## wurtzite-type Ga0.67Sc0.33N(0001) capacitor with N-terminated ZrN(111) electrodes at zero bias, ZrN in the rock-salt structure constrained to the film's in-plane cell, ordered alloy 8 cationic layers thick with minority cations along zigzag chains, one domain, sharp interfaces, polarization directed away from the electrode next to the first layer
r²SCAN+rVV10 results
remark: not checked against measurements; an electrode reconstructed
cation ⟨q_Bader⟩ in cation layer 1: 1.69 e
cation ⟨q_Bader⟩ in cation layer 2: 1.71 e
cation ⟨q_Bader⟩ in cation layer 3: 1.70 e
cation ⟨q_Bader⟩ in cation layer 4: 1.70 e
cation ⟨q_Bader⟩ in cation layer 5: 1.70 e
cation ⟨q_Bader⟩ in cation layer 6: 1.70 e

## luzonite Ga3AlAs4 (P-43m), Rh on Al's site, an ordered alloy
HSE06 results
remark: a lower state may be missing; a charge may not be stable
E_ZPL (electron capture, initial charge +1): 1.13 eV

## Ge (Fd-3m, No. 227), Pt substituting for Ge at the 90° Shockley partial, Burgers vector 1/6⟨112⟩, line along ⟨110⟩, glide plane (111), core structure: glide set, with the single-period reconstruction, one defect per 16.1 Å of line
HSE06 on r²SCAN geometries results
remark: the same calculation in r2SCAN missed its lab check in Si; the clean core has a lower form, which was corrected for; an electronic state is unsure
binding energy to the dislocation in charge state 0 (positive = attractive): 1.38 eV
binding energy to the dislocation in charge state -1 (positive = attractive): 1.41 eV

## GaN (10-10) slab with every top Ga bonded to one NH2 and every top N to one H, plus 2.0 adsorbed HF per nm², removal of one surface atom as NH3(g), 0.99 nm² supercell
RPBE//r²SCAN+rVV10 results
remark: not checked against measurements; an upper bound
ΔE_rem (minimum over sites found, any ligands supplied by the surface): 0.14 eV

## interstitial O in amorphous Ga2O3, at a site where it rests at charge 0 as a peroxide ion, with O bonded to Ga at 1.93 Å, Ga at 1.95 Å, and O bonded to Ga at 1.93 Å
HISS results
remark: a learned potential made the glass; not checked against measurements, and a related check on crystals missed; a single hole may be bound too weakly; one site in one model; includes a lasting rearrangement of the glass
acceptor level (0/-1) below Ec: 1.69 eV
double acceptor level (-1/-2) below Ec: 2.42 eV
double acceptor level (-1/-2) above Ev: 2.30 eV

## amorphous InGaZnO4 with 6.9 OH/nm², band of the rock of CH3 bonded to C (the highest in wavenumber of 4 such; one mode per cell) at the reacting site before the step O-AlMe(OiPr)* + H2O → O-Al(OH)(OiPr)* + CH4 (earlier: AlMe2(OiPr) monomer binds at O-H and loses Me as CH4), 1.2 nm² surface cell
GGA-PBEsol results
remark: not checked against measurements; one small patch, and a learned potential made the glass; rough, from few k-points
per-cell infrared absorption intensity summed over x and y in the surface plane: 24 km/mol

## interstitial H near the Si(001)/HfSiO4 interface, 3.7 Å into the Si from interface 1, the upper (001) face of Si against HfSiO4, bonded to 2 Si at charge +1, bonded to 1 Si at charge -1, Fermi level at the VBM of Si, against H2 molecules
r²SCAN results
remark: one site in one model; its depth differs with its charge; not checked against measurements
E_f (q = +1): 0.99 eV
E_f (q = -1): 1.26 eV

## amorphous In-Ga mixed oxide with a molar In-to-Ga ratio of 2:1, Ga atom (bonded to 5 O at 1.90 to 2.00 Å), defect-free, melt-quenched sample 7
LAK on r²SCAN geometries results
remark: such values missed their lab check; a learned potential made the glass
quadrupole interaction constant C_Q of the ⁷¹Ga nucleus: 10.4 MHz

## ZnO, Pt incorporated on the Zn sublattice (Pt_{Zn}), neutral, 2 unpaired electrons, off-centre Pt, 1×10²⁰ cm⁻³ defects, direction-averaged
PBEsol (partly with r²SCAN force constants) + T-matrix and Boltzmann transport results
remark: the same calculation in r2SCAN missed its lab check; leaves out scattering by the defect's spin or reorientation; sensitive to a small gap between the defect's levels
decrease in the lattice contribution to the thermal conductivity at 300 K: 54 %
additional thermal resistivity at 300 K: 25 m K/kW

## MgO, Na incorporated on the Mg sublattice adjacent to Li incorporated on the Mg sublattice (Na_{Mg}–Li_{Mg}), ground-state configuration in each charge state
HSE06 results
remark: the supercell may bias an open shell's anisotropy; not checked against measurements
change in charged-state formation energy at EF = VBM, q = -1, hydrostatic ΔV/V = -1.5%: 95 meV
change in charged-state formation energy at EF = VBM, q = -1, hydrostatic ΔV/V = +1.5%: -99 meV
ΔEf at -2% biaxial strain in the (001) plane, lowest-energy defect orientation, q = -1, EF = E_VBM: 95 meV
ΔEf at +2% biaxial strain in the (001) plane, lowest-energy defect orientation, q = -1, EF = E_VBM: -242 meV
E_form(ε = -1%) − E_form(ε = 0), uniaxial σ ∥ [110], q = -1, EF = EV, lowest-energy orientation: -21 meV
E_form(ε = +1%) − E_form(ε = 0), uniaxial σ ∥ [110], q = -1, EF = EV, lowest-energy orientation: -113 meV

## Si2CN4 (Aea2), interstitial Pd
r²SCAN results
minimum Pd–N interatomic distance in charge state +2: 2.09 angstrom
minimum Pd–N interatomic distance in charge state +1: 2.19 angstrom
minimum Pd–C interatomic distance in charge state 0: 2.07 angstrom
minimum Pd–C interatomic distance in charge state -1: 2.11 angstrom
minimum Pd–C interatomic distance in charge state -2: 2.05 angstrom

## bare Ir(111), Sn atom (bonded to Ir of the surface) of intact adsorbed SnCl4, coverage 0.98 per nm²
r²SCAN ΔSCF on r²SCAN+rVV10 geometries results
remark: not checked against measurements; partly dissociated, with a bond stretched by over 18%; at best metastable, as a reacted form is lower
XPS chemical shift of Sn 3d5/2 vs. Sn bonded to 4 Cl in SnCl4(g) (adsorbate-free surface work function added): -4.20 eV
initial-state Sn 3d5/2 binding energy shift (vs. Sn bound to 4 Cl in gaseous SnCl4, work function of the adsorbate-free surface added): -1.40 eV
final-state (FS) term of the Sn 3d5/2 CLS (ref. Sn bound to 4 Cl in SnCl4 gas, adsorbate-free surface WF added): -2.80 eV

## In substituting for Ta in amorphous Ta75Si25, mean of the per-site values
RPBE on r²SCAN geometries results
remark: not checked against measurements; a learned potential made the glass; only 2 sites gave a value; sites were chosen for an easy hop of the host's atom
E_bind to an adjacent Ta vacancy (> 0 for attraction): 0.35 eV

## hydroxylated monoclinic ZrO2(-111), with 4.5 bridging OH per nm², surface O atom (bonded to 3 Zr, and to Si of the adsorbate; 0.8 Å below the adsorbate-free surface's top heavy atom) beside intact adsorbed SiHCl3, coverage 0.75 per nm²
r²SCAN ΔSCF on r²SCAN+rVV10 geometries results
remark: its lab check passed, but had no case like this; at best metastable, as a reacted form is lower; a bond of the surface opens
EB(O 1s) (adsorbate-free surface E_vac = 0, calibrated to one experimental line): 535.27 eV
O 1s core-level shift with respect to the substrate line: 0.61 eV
O 1s XPS shift due to initial-state effects, measured from the substrate's own peak: 0.30 eV
core-hole screening contribution to the O 1s BE shift relative to the substrate signal: 0.31 eV

## reaction Ru(acac)2(CO)2* → Ru(acac)(CO)2* + acac* on Al-terminated RuAl(100) precovered with 11.2 H per nm², 1.61 nm² cell, acac: acetylacetonate
r²SCAN+rVV10//rev-vdW-DF2 results
remark: the same calculation in rev-vdW-DF2 missed its lab check on clean surfaces' barriers; the clean surface was searched harder than the layer; the saddle is mainly another motion than the bond's breaking; it binds differently on the clean surface
transition-state energy relative to that on the clean surface, both referenced to the gas phase: -1.41 eV

## Ga on W's site in amorphous W4N, mean over sites
PBEsol on r²SCAN geometries results
remark: not checked against measurements; a learned potential made the glass
substitution energy relative to bulk Ga and bulk W: -0.01 eV

## α-Al2O3(0001) (hydroxylated, bridging OH: 15.3 nm⁻²), band of the O-H stretch of weakly hydrogen-bonded OH bonded to two Al (3 modes per cell) at the reacting site after the step O-H* + HfBr4 → O-HfBr3* + HBr, 1.4 nm² surface cell
GGA-PBEsol results
remark: not checked against measurements; the product may have lower forms
infrared intensity per cell for polarization perpendicular to the surface: 380 km/mol

## monoclinic HfO2(001) on amorphous SiO2, O atom (bonded to 2 Si at 1.60 to 1.64 Å with an angle of 133°; 5.9 Å from the defect's centre; 2.5 Å into the amorphous SiO2 from the interface) at an O vacancy (charge 0; 3.4 Å into the amorphous SiO2 from the interface) in a stack
HSE06 results
remark: one small model of the interface
IAO atomic charge of oxygen in the electronic ground state: -0.92 e

## zincblende ZnS, N_{i} diffusion, path: the lowest for long-range travel, charge -1
GGA-PBEsol results
remark: not checked against measurements
migration barrier: 1.42 eV

## amorphous SiO2 with 4.1 OH/nm², band of the Si-O stretch of OH bonded to Si (the higher in wavenumber of 2 such; 2 modes per cell) at the reacting site after the step O-H* + SiMe3(NMe2) → O-SiMe2(NMe2)* + CH4, 1.5 nm² surface cell
rev-vdW-DF2 results
remark: such values missed their lab check in r2SCAN+rVV10; one small patch, and a learned potential made the glass; the product may have lower forms
intensity-weighted ⟨ν̃_harm⟩: 953 cm^-1

## reaction AlH3(N(CH3)3)* → AlH2(N(CH3)3)* + H* on Al/Co-terminated CoAl(110) precovered with 14.3 Al per nm², supercell area of 0.91 nm²
harmonic transition-state theory on rev-vdW-DF2 results
remark: this method missed its lab check on clean surfaces' barriers; the barrier may be too high, as the path starts above the reactants' lowest state; may be too fast, as any rise to the separated fragments isn't counted
lg(k_fwd/s⁻¹) at 200 °C: 9.0
lg(k_fwd/s⁻¹) at 300 °C: 9.9
lg(k_fwd/s⁻¹) at 400 °C: 10.5
log₁₀ of the surface reaction probability per collision from the gas phase at 300 °C: 0.0

## Zr(CH3NCH2) adsorbate on D0₂₃-type ZrAl3(110), Al termination
rev-vdW-DF2 results
q_Bader(ads): -0.48 e
ΔΦ upon adsorption (1 adsorbate per 1.47 nm²): -0.59 eV
largest harmonic frequency of the adsorbed species: 2987 cm^-1

## AlN, Zr incorporated on the Al sublattice adjacent to Zr incorporated on the Al sublattice (Zr_{Al}–Zr_{Al}), charge -1, spin 1/2, about Cs symmetry, nucleus: N with 3 Al at 1.83 to 1.87 Å and 1 Zr at 2.12 Å, 2.12 Å from the atom with the most spin, mean of 2 alike
HSE06 results
nitrogen-14 hyperfine interaction tensor eigenvalue closest to zero: -0.34 MHz
principal component of A(¹⁴N) with the second-largest magnitude: -0.68 MHz
largest-magnitude principal value of the ¹⁴N hyperfine tensor: 3.14 MHz
core contribution to A_iso(¹⁴N): -0.81 MHz

## WCl5/Si0.5Ge0.5(100) adsorption system, clean p(2×2) substrate with buckled dimers, coverage 0.82 per nm², reacted: split into WCl3 (on Ge) and 2 × Cl (on Si), 2 W-Cl bonds opened
RPBE-D3//r²SCAN+rVV10 results
remark: the same calculation in r2SCAN+rVV10 missed its lab check; one random arrangement of the alloy; other products may be lower
ΔE_ads, reactive, from the gas phase (exothermic < 0): -3.01 eV